DFT results

Crystal  Symmetry  System  Method  Work function φ [eV]
β-disilver selenide(001)  -  -  r²SCAN+rVV10  5.31
Gd3Ni7B2(10-12)  P63/mmc, no. 194  -  r2SCAN meta-GGA  3.49
MoFe2 Laves phase  P63/mmc  (10-11) surface  r2SCAN meta-GGA  4.25
A15 Mo3Al(211)  Pm-3n, no. 223  -  r2SCAN meta-GGA  4.26
TlBi2Te  P4/mmm  (111) surface  r²SCAN+rVV10  4.39
Mn4Co5Ga  P4/mmm  (101) surface  r2SCAN meta-GGA  3.91
LaGaBiSb(150)  C2221, no. 20  -  r²SCAN+rVV10  3.80
A15 Nb3Sn  Pm-3n  (111) surface  r2SCAN meta-GGA  3.93
ZrAgZn  P63/mmc  (10-13) surface  r2SCAN meta-GGA  3.95
HfCo2Si2(105)  I4/mmm, no. 139  NSP calculation  r2SCAN meta-GGA  4.22
Ni2Zn3Ge(100)  Fd-3m, no. 227  NSP calculation  r2SCAN meta-GGA  4.37
SrPtSn3(100)  I4mm, no. 107  -  r2SCAN meta-GGA  3.90